First-principles data

| Compound | Space group | Functional | Real part of the dielectric constant at a wavelength of 633 nm | Imaginary relative permittivity (2nk) at 633 nm |
|---|---|---|---|---|
| La₂ZnIn | P4/mmm, #123 | r²SCAN | -0.73 | 22 |
| La₃Pt₂Sn₄ | C2/m, #12 | r²SCAN | 3.1 | 19 |
| PdPt₄S₈ | R3̄m, #166 | r²SCAN | 7.9 | 11 |
| Mg₅AgIn₂ | Imm2, #44 | r²SCAN | -32 | 19 |
| La₃IrPt₂Ga₃ | P6̄2m, #189 | r²SCAN | 0.68 | 14 |
| ZrNbW14 | Cmmm | r²SCAN | -2.3 | 25 |
| KAuTe | P6₃/mmc, #194 | r²SCAN+rVV10 | 6.3 | 3.6 |
| LaRu₂Ge₂B | P4/mmm, #123 | r²SCAN | 5.1 | 12 |
| LaCu₃In₂ | Cmmm, #65 | r²SCAN | -8.6 | 19 |
| Ag₅ScSe₄ | C2/m, #12 | r²SCAN | 11 | 9.9 |
| HfTi₃Pd₁₂ | P4/mmm, #123 | r²SCAN | 11 | 50 |
| Ce4NbO10 | R-3m | r²SCAN+U | 7.3 | 0.13 |
| V₆SiC₄ | Cmcm, #63 | r²SCAN | 0.10 | 19 |
| BaMg₆In₆ | Immm, #71 | r²SCAN | -18 | 29 |
| Cr₆AlSi | Pm3̄, #200 | r²SCAN | 5.2 | 28 |
| Sc₃Cu₄Sn₂ | P6̄2m, #189 | r²SCAN | -0.05 | 20 |
| Hf₂FeCo | P4/mmm, #123 | r²SCAN | 11 | 18 |
| Zr₄NiPd | Cmmm, #65 | r²SCAN | -6.9 | 24 |
| CaMgNiGe₂ | I4̄m2, #119 | r²SCAN | 2.9 | 15 |
| MgPtIn | P6̄2m, #189 | r²SCAN | -16 | 16 |
| α-arsenic | - | r²SCAN+rVV10 | 12 | 23 |
| NbWMo₄ | C2/m, #12 | r²SCAN | -1.6 | 28 |
| Ag6AuIn2 | C2/m | r²SCAN | -17 | 11 |
| CaNi₅Al₇ | Imm2, #44 | r²SCAN | -4.3 | 14 |